First-principles data

Crystal & Space group & Case & Theory & Remark & Result & measured \\
\hline
ZrIr & Cmcm, no. 63 & - & r2SCAN & - & ρ 13.32 g/cm3; mean nearest-neighbour distance 2.803 Å; unit-cell parameter a 7.254 Å; unit-cell edge length b 8.690 Å; c-axis length 4.485 Å; Zr-site bond distance averaged over the first neighbor shell 2.917 Å & - \\
Li₂SiSeS₂ & Cc, no. 9 & - & HSE06 & - & ρ 2.477 g/cm3; mean nearest-neighbour distance 2.228 Å; unit-cell parameter a 6.627 Å; unit-cell edge length b 11.94 Å; c-axis length 6.481 Å; lattice angle β of the conventional cell 104.7 deg & - \\
Hf₈Ag₂CuNi & I4/mmm, no. 139 & - & r2SCAN & - & ρ 12.68 g/cm3; mean nearest-neighbour distance 2.902 Å; unit-cell parameter a 4.480 Å; c-axis length 23.04 Å; average bond length from Cu to its 12 closest atoms 2.925 Å; average bond length from Ni to its 12 closest atoms 2.925 Å & - \\
ordered In₀.₇₅Ga₀.₂₅P & P4̄3m, no. 215 & - & r2SCAN & - & ρ 4.598 g/cm3; mean nearest-neighbour distance 2.453 Å; unit-cell parameter a 5.792 Å; avg. NN distance at the P site (4 neighbors) 2.510 Å & - \\
TaTi₂MoCo₂ & Fmm2, no. 42 & - & r2SCAN & - & ρ 9.397 g/cm3; mean nearest-neighbour distance 2.517 Å; unit-cell parameter a 4.947 Å; unit-cell edge length b 8.554 Å; c-axis length 8.193 Å; avg. NN distance at the Ti site (15 neighbors) 2.911 Å & - \\
VFe₄ & I4/mmm, no. 139 & - & r2SCAN & doubtful & ρ 7.586 g/cm3; mean nearest-neighbour distance 2.495 Å; unit-cell parameter a 2.906 Å; c-axis length 14.22 Å; avg. NN distance at the V site (8 neighbors) 2.509 Å & - \\
CsRbLi₂Se₂ & P4mm, no. 99 & - & r2SCAN & - & ρ 3.851 g/cm3; mean nearest-neighbour distance 2.951 Å; unit-cell parameter a 4.636 Å; c-axis length 7.831 Å; avg. NN distance at the Se site (4 neighbors) 2.676 Å & - \\
AgCaAlTe₃ & P1, no. 1 & - & r2SCAN & - & ρ 4.878 g/cm3; mean nearest-neighbour distance 2.737 Å; unit-cell parameter a 4.286 Å; unit-cell edge length b 6.953 Å; c-axis length 7.244 Å; avg. NN distance at the Ca site (4 neighbors) 3.113 Å & - \\
WO₂ (tungsten dioxide) & Fm3̄m, no. 225 & (001) in-plane biaxial strain of +1% & r2SCAN & - & ρ 12.13 g/cm3; mean nearest-neighbour distance 2.125 Å; minimum distance from W to its nearest neighbors 2.125 Å; d_max from W to its first coordination shell 2.125 Å; lattice strain Δd/d0 of the (001) planes -1.710 % & unstrained WO2 (monoclinic, P21/c): density 10.8 g/cm³ (298 K) \\
cubic Laves phase LaIr₂ & - & - & PBEsol & - & ρ 15.60 g/cm3; mean nearest-neighbour distance 2.856 Å; unit-cell parameter a 7.638 Å; avg. NN distance at the La site (16 neighbors) 3.202 Å & a = 7.686 Å (C15 Cu2Mg type) \\
ZrTaRh₂ & P4/mmm, no. 123 & - & r2SCAN & - & ρ 11.78 g/cm3; mean nearest-neighbour distance 2.750 Å; unit-cell parameter a 3.042 Å; c-axis length 7.284 Å; avg. NN distance at the Rh site (14 neighbors) 3.003 Å & - \\
SrPdF6 & Fm-3m & +2% biaxial strain in the (001) plane & r2SCAN & - & ρ 3.097 g/cm3; mean nearest-neighbour distance 1.974 Å; minimum distance from F to its nearest neighbors 1.909 Å; d_max from F to its first coordination shell 1.921 Å; lattice strain Δd/d0 of the (001) planes -0.308 % & - \\
3R-molybdenum ditelluride & - & - & r2SCAN+rVV10 & - & ρ 7.527 g/cm3; mean nearest-neighbour distance 2.721 Å; unit-cell parameter a 3.546 Å; c-axis length 21.34 Å; shortest Mo–X distance (X any atom) 2.720 Å & MoTe2 (P63/mmc): density 7780 kg/m³ \\
NaBiSe₂ & R3̄m, no. 166 & - & HSE06 & - & ρ 6.017 g/cm3; mean nearest-neighbour distance 2.971 Å; unit-cell parameter a 4.189 Å; c-axis length 21.24 Å; avg. NN distance at the Bi site (6 neighbors) 2.943 Å & NaBiSe2 (NaCl type, disordered cations, Fm-3m): density 6.4 g/cm³ (powder, pycnometer) \\
MgZnGeO₄ & Imma, no. 74 & - & r2SCAN & - & ρ 5.277 g/cm3; mean nearest-neighbour distance 1.866 Å; unit-cell parameter a 5.835 Å; unit-cell edge length b 5.892 Å; c-axis length 8.286 Å; average bond length from Mg to its 6 closest atoms 2.071 Å & - \\
YSi₂TaSe₈ & I4̄m2, no. 119 & - & r2SCAN & - & ρ 5.261 g/cm3; mean nearest-neighbour distance 2.360 Å; unit-cell parameter a 8.788 Å; c-axis length 7.830 Å; Se-site bond distance averaged over the first neighbor shell 2.270 Å & - \\